r²SCAN+rVV10 run on single Cr atom adsorbed on Ir(111) finished: nearest Ir neighbor distance at the minimum-energy binding site = 2.52 Å, adatom height at the lowest-energy site, relative to the outermost atom of the clean surface = 1.97 Å, net Bader charge at the lowest-energy adsorption site = 0.85 e, absolute Hirshfeld spin moment of the adatom at its most stable site = 3.86 μB, relative energy of the hcp site with respect to the fcc site = -0.069 eV